Simulation summary

[LDA] Ba-doped SrTiO3 perovskite (1 Ba replacing Sr per 4 f.u.), (001) film at -2% biaxial strain, space group Cmm2, pseudocubic axes a ≤ b, single domain at 0 K and fixed strain (remark: the same calculation in r2SCAN+rVV10 missed its lab check; for one orientation of the dopants; the cell is polar, so this may be a frozen ferroelectric's response; omits the quantum motion that keeps real SrTiO3 non-polar): minimum principal static relative permittivity = 59.0, intermediate principal static dielectric constant = 93.9, static relative permittivity εr (maximum principal value) = 110
[r2SCAN+rVV10 with PBEsol's Born charges and ε∞] rock-salt MgO supercell with 2 of its 16 Mg atoms replaced by Be, one quasi-random cell, (111) film at -2% biaxial strain, space group P1, pseudocubic axes a ≤ b ≤ c, single domain at 0 K and fixed strain (remark: this method missed its lab check; r2SCAN+rVV10 misses the rise in permittivity seen in real (Be,Mg)O films): minimum principal static relative permittivity = 8.79, intermediate principal static dielectric constant = 9.71, static relative permittivity εr (maximum principal value) = 9.97
[r2SCAN+rVV10 with PBEsol's Born charges and ε∞] NdScO3 (perovskite), orthorhombic Pnma, pseudocubic axes a ≤ b ≤ c, single domain at 0 K, cell clamped at its zero-stress geometry: minimum principal static relative permittivity = 22.2, intermediate principal static dielectric constant = 23.9, static relative permittivity εr (maximum principal value) = 25.7
[LDA] perovskite SrHfO3 with 1 Sc for Hf and 1 Ta for Hf in 8 formula units, lowest arrangement found, stress-free, space group P-1, pseudocubic axes a ≤ b ≤ c, single domain at 0 K and fixed strain (remark: the same calculation in r2SCAN+rVV10 missed its lab check): minimum principal static relative permittivity = 28.2, intermediate principal static dielectric constant = 29.8, static relative permittivity εr (maximum principal value) = 31.8
[r2SCAN+rVV10 with PBEsol's Born charges and ε∞] perovskite CaTiO3 with 1 Si for Ti in 8 formula units, stress-free, space group P-1, pseudocubic axes a ≤ b ≤ c, single domain at 0 K and fixed strain (remark: this method missed its lab check; functionals disagree over twofold along one direction; r2SCAN+rVV10 overestimates undoped CaTiO3's permittivity): minimum principal static relative permittivity = 154, intermediate principal static dielectric constant = 171, static relative permittivity εr (maximum principal value) = 209
[LDA] rutile TiO2 with 2 Ti replaced by La and 1 oxygen vacancy in a supercell of 12 formula units, lowest-energy configuration found, relaxed to zero stress, space group P1, ideal rutile axes with a ≤ b, single domain at 0 K and constant strain (remark: the same calculation in r2SCAN+rVV10 missed its lab check; the rutile cell is probably only metastable; the rutile cell is partly reconstructed; the rutile cell can't hold a distortion that may lower it; the cell is polar, so this may be a frozen ferroelectric's response; undoped rutile TiO2 comes out much too soft): minimum principal static relative permittivity = 35.3, intermediate principal static dielectric constant = 38.7, static relative permittivity εr (maximum principal value) = 65.3
[r2SCAN+rVV10 with PBEsol's Born charges and ε∞] perovskite CaTiO3 with 4 Zr for Ti in 8 formula units, one quasi-random cell, stress-free, space group P1, pseudocubic axes a ≤ b ≤ c, single domain at 0 K and fixed strain (remark: this method missed its lab check; the cell is polar, so this may be a frozen ferroelectric's response; r2SCAN+rVV10 overestimates undoped CaTiO3's permittivity): minimum principal static relative permittivity = 39.8, intermediate principal static dielectric constant = 44.7, static relative permittivity εr (maximum principal value) = 72.4
[LDA] CaZrO3 (perovskite), coherent (111) film at -2% biaxial strain, one P21/c domain, pseudocubic axes a, b, c from shortest to longest, 0 K, strain held constant (remark: not checked against measurements): minimum principal static relative permittivity = 26.9, intermediate principal static dielectric constant = 27.1, static relative permittivity εr (maximum principal value) = 44.6
[r2SCAN+rVV10 with PBEsol's Born charges and ε∞] rutile TiO2 with 1 Ti replaced by Al and 1 O by Cl in a supercell of 8 formula units, lowest-energy configuration found, relaxed at zero stress, space group Cm, ideal rutile axes a ≤ b, single domain, clamped, 0 K (remark: this method missed its lab check; the cell is polar, so this may be a frozen ferroelectric's response; undoped rutile TiO2 comes out much too soft): minimum principal static relative permittivity = 31.0, intermediate principal static dielectric constant = 77.0, static relative permittivity εr (maximum principal value) = 81.8
[r2SCAN+rVV10 with PBEsol's Born charges and ε∞] perovskite SrTiO3 with 2 Al for Ti and 1 O vacancy in 8 formula units, lowest arrangement found, stress-free, space group Amm2, pseudocubic axes a ≤ b ≤ c, single domain at 0 K and fixed strain (remark: this method missed its lab check; functionals disagree over twofold along one direction; its symmetry isn't settled; omits the quantum motion that keeps real SrTiO3 non-polar): minimum principal static relative permittivity = 102, lower bound on the middle principal static permittivity = 83.0, static relative permittivity εr (maximum principal value) = 385
[PBEsol] rutile TiO2 with 2 Ti replaced by Ga and 1 oxygen vacancy in a supercell of 24 formula units, lowest arrangement found, stress-free, space group Amm2, the ideal rutile cell's axes a ≤ b, single domain at 0 K and fixed strain (remark: the same calculation in r2SCAN+rVV10 missed its lab check; a very soft mode makes the permittivity uncertain along one axis; functionals disagree over twofold along one direction; its symmetry isn't settled; undoped rutile TiO2 comes out much too soft): minimum principal static relative permittivity = 170, intermediate principal static dielectric constant = 207, lower bound on the highest principal static permittivity = 950
[r2SCAN+rVV10 with PBEsol's Born charges and ε∞] anatase (TiO2)_8 containing 1 substitutional Si at Ti positions, film orientation: (001), biaxial strain: -2%, space group: P-42m, axes: ideal anatase cell with a ≤ b, single domain, fixed strain, 0 K (remark: this method missed its lab check; its symmetry isn't settled): minimum principal static relative permittivity = 25.6, intermediate principal static dielectric constant = 31.8, static relative permittivity εr (maximum principal value) = 31.8
[r2SCAN+rVV10 with PBEsol's Born charges and ε∞] rutile TiO2 with 2 Ti replaced by Al and 1 oxygen vacancy in a supercell of 8 formula units, lowest arrangement found, (101) film strained 50% of the way to the lattice of IrO2, space group P1, the ideal rutile cell's axes, single domain at 0 K and fixed strain (remark: this method missed its lab check; undoped rutile TiO2 comes out much too soft): minimum principal static relative permittivity = 28.2, intermediate principal static dielectric constant = 30.6, static relative permittivity εr (maximum principal value) = 68.9
[PBEsol] Sr3Zr2O7 in the Ruddlesden-Popper structure, (001) film at +2% biaxial strain, space group Cmc21, the ideal Ruddlesden-Popper cell's axes a ≤ b, single domain at 0 K and fixed strain (remark: not checked against measurements; the cell is polar, so this may be a frozen ferroelectric's response): minimum principal static relative permittivity = 18.0, intermediate principal static dielectric constant = 34.2, static relative permittivity εr (maximum principal value) = 53.1
[r2SCAN+rVV10 with PBEsol's Born charges and ε∞] rutile TiO2, (110) film at -2% biaxial strain, space group Imma, the ideal rutile cell's axes a ≤ b, single domain at 0 K and fixed strain (remark: this method missed its lab check; undoped rutile TiO2 comes out much too soft): minimum principal static relative permittivity = 59.9, intermediate principal static dielectric constant = 122, static relative permittivity εr (maximum principal value) = 137
[PBEsol] (110) superlattice composed of the perovskites SrTiO3 and LaAlO3, 2 and 2 cation planes in turn, stress-free, space group P2/m, pseudocubic axes a ≤ b, single domain at 0 K and fixed strain (remark: the same calculation in r2SCAN+rVV10 missed its lab check; omits the quantum motion that keeps real SrTiO3 non-polar): minimum principal static relative permittivity = 41.8, intermediate principal static dielectric constant = 51.6, static relative permittivity εr (maximum principal value) = 65.8
[r2SCAN+rVV10 with PBEsol's Born charges and ε∞] Sn-doped CaTiO3 perovskite (1 Sn replacing Ti per 8 f.u.), stress-free, space group P1, pseudocubic axes a ≤ b ≤ c, single domain at 0 K and fixed strain (remark: this method missed its lab check; functionals disagree on how polar it is; the cell is polar, so this may be a frozen ferroelectric's response; r2SCAN+rVV10 overestimates undoped CaTiO3's permittivity): minimum principal static relative permittivity = 160, intermediate principal static dielectric constant = 197, static relative permittivity εr (maximum principal value) = 227
[LDA] rutile TiO2/HfO2 (001) superlattice, 1 and 1 cation planes in turn, stress-free, space group Cmm2, the ideal rutile cell's axes a ≤ b, single domain at 0 K and fixed strain (remark: the same calculation in r2SCAN+rVV10 missed its lab check; the cell is polar, so this may be a frozen ferroelectric's response; undoped rutile TiO2 comes out much too soft): minimum principal static relative permittivity = 33.2, intermediate principal static dielectric constant = 36.4, static relative permittivity εr (maximum principal value) = 38.8
[LDA] TiO2 (rutile), (110) film strained 25% of the way to the lattice of RuO2, space group Cmmm, the ideal rutile cell's axes a ≤ b, single domain at 0 K and fixed strain (remark: the same calculation in r2SCAN+rVV10 missed its lab check; functionals disagree on whether it's polar; undoped rutile TiO2 comes out much too soft): minimum principal static relative permittivity = 211, intermediate principal static dielectric constant = 275, static relative permittivity εr (maximum principal value) = 630
[LDA] rutile TiO2 with 1 Ti replaced by Al and 1 O by F in a supercell of 8 formula units, lowest-energy configuration found, (110) film epitaxially strained to SnO2, space group P1, ideal rutile axes with a ≤ b, single domain at 0 K and constant strain (remark: the same calculation in r2SCAN+rVV10 missed its lab check; the cell is polar, so this may be a frozen ferroelectric's response; undoped rutile TiO2 comes out much too soft): minimum principal static relative permittivity = 36.2, intermediate principal static dielectric constant = 40.5, static relative permittivity εr (maximum principal value) = 76.9
[LDA] anatase TiO2 co-doped with 2 La substituting for Ti and 2 interstitial Li per 8 formula units, lowest in energy of the arrangements tried, relaxed to σij = 0, P-1 space group, ideal anatase frame with a ≤ b, one domain, fixed-strain response at 0 K (remark: the same calculation in r2SCAN+rVV10 missed its lab check; the anatase cell is partly reconstructed): minimum principal static relative permittivity = 25.6, intermediate principal static dielectric constant = 36.5, static relative permittivity εr (maximum principal value) = 53.7
[LDA] anatase TiO2 co-doped with 1 Nd substituting for Ti and 1 interstitial H per 8 formula units, minimum-energy configuration among those examined, no residual stress, sp. gr. P1, anatase parent-cell axes (a ≤ b), monodomain at constant strain and 0 K (remark: the same calculation in r2SCAN+rVV10 missed its lab check; the cell is polar, so this may be a frozen ferroelectric's response): minimum principal static relative permittivity = 23.3, intermediate principal static dielectric constant = 31.1, static relative permittivity εr (maximum principal value) = 37.6
[r2SCAN+rVV10 with PBEsol's Born charges and ε∞] rutile TiO2, (111) film clamped to the lattice of IrO2, space group C2/m, the ideal rutile cell's axes a ≤ b, single domain at 0 K and fixed strain (remark: this method missed its lab check; functionals disagree on whether it's polar; its symmetry isn't settled; undoped rutile TiO2 comes out much too soft): minimum principal static relative permittivity = 81.7, intermediate principal static dielectric constant = 152, static relative permittivity εr (maximum principal value) = 510
[r2SCAN+rVV10 with PBEsol's Born charges and ε∞] Mg/Ta co-substituted rutile TiO2 (1 Mg and 2 Ta per 8 f.u., each replacing one Ti), single-domain Imm2 phase, lowest-energy configuration sampled, clamped at its stress-free lattice, 0 K, parent rutile axes ordered a ≤ b (remark: this method missed its lab check; functionals disagree on how polar it is; the cell is polar, so this may be a frozen ferroelectric's response; undoped rutile TiO2 comes out much too soft): minimum principal static relative permittivity = 121, intermediate principal static dielectric constant = 136, static relative permittivity εr (maximum principal value) = 148